## NbCo [Pm-3m], +1% uniaxial strain along [111], other dimensions held
AM05 results
D(E) averaged from about 0.4 eV below to about 0.4 eV above E_F: 1.265 states/eV per atom
largest atomic spin magnetic moment: 1.045 μ_B

## tungsten trisulfide (WS3) [P-421m, tetragonal]
RPBE results
D(E) averaged from about 0.4 eV below to about 0.4 eV above E_F: 0.594 states/eV per atom

## Co3 Ge2 Ni1 [Pm, monoclinic], sheared by +4.5% between the [100] and [010] axes
DFT (PBEsol) results
D(E) averaged from about 0.4 eV below to about 0.4 eV above E_F: 0.949 states/eV per atom
degree of spin polarisation around E_F: -23.95 %
largest atomic spin magnetic moment: 0.644 μ_B
strain energy: 6.188 meV/atom
τ: 3.850 GPa

## C12 Li1 Zn1 [P6/mmm, hexagonal], -0.8% equibiaxial strain in (11-20)
r2SCAN meta-GGA results
D(E) averaged from about 0.4 eV below to about 0.4 eV above E_F: 0.127 states/eV per atom

## MgCuAl4O8 [F-43m]
DFT (PBEsol) results
remark: doubtful
D(E) averaged from about 0.4 eV below to about 0.4 eV above E_F: 0.239 states/eV per atom
degree of spin polarisation around E_F: -77.01 %

## rock-salt VO [Fm-3m], +3% biaxial strain in the (110) plane, other dimensions held
AM05 results
D(E) averaged from about 0.4 eV below to about 0.4 eV above E_F: 0.787 states/eV per atom
largest atomic spin magnetic moment: 1.826 μ_B

## Au1 Ca1 La1 Si3 [Amm2, orthorhombic]
DFT (PBE) results
remark: doubtful
D(E) averaged from about 0.4 eV below to about 0.4 eV above E_F: 0.409 states/eV per atom

## ordered W0.5Mo0.5Se0.25Te1.75 [Pm, monoclinic], +2% equibiaxial strain in (001)
PBE+D3(BJ) results
D(E) averaged from about 0.4 eV below to about 0.4 eV above E_F: 0.345 states/eV per atom
strain energy: 9.034 meV/atom
⟨σ_∥⟩ (tension positive): 3.009 GPa

## perovskite SrVO3, spin polarisation off
LDA (VWN) results
D(E) averaged from about 0.4 eV below to about 0.4 eV above E_F: 0.325 states/eV per atom

## Hf2 N7 Zr5 [R-3m, rhombohedral]
DFT-LDA results
D(E) averaged from about 0.4 eV below to about 0.4 eV above E_F: 0.321 states/eV per atom

## cerium (Ce) [Cmcm, orthorhombic]
DFT (PBEsol) results
remark: doubtful
D(E) averaged from about 0.4 eV below to about 0.4 eV above E_F: 3.148 states/eV per atom

## SnTe2 [Fd-3m], +3% biaxial strain in the (001) plane, other dimensions held
r2SCAN meta-GGA results
D(E) averaged from about 0.4 eV below to about 0.4 eV above E_F: 0.529 states/eV per atom

## Ir3 O8 Ti1 [P2/m, monoclinic]
DFT-LDA results
D(E) averaged from about 0.4 eV below to about 0.4 eV above E_F: 0.395 states/eV per atom

## diniobium carbide (Nb2C) [Pnma, orthorhombic], +2.25% (001) biaxial strain, out-of-plane dimension fixed
DFT-LDA results
D(E) averaged from about 0.4 eV below to about 0.4 eV above E_F: 0.494 states/eV per atom

## CaOs4Sb12 skutterudite
r2SCAN+D3(BJ) results
remark: doubtful
D(E) averaged from about 0.4 eV below to about 0.4 eV above E_F: 0.507 states/eV per atom

## ordered Hf0.25Zr0.75N [C2/m, monoclinic], +2.4% uniaxial strain parallel to [100]
DFT (PBEsol) results
D(E) averaged from about 0.4 eV below to about 0.4 eV above E_F: 0.320 states/eV per atom
strain energy: 6.864 meV/atom
σ (uniaxial, tension positive): 7.875 GPa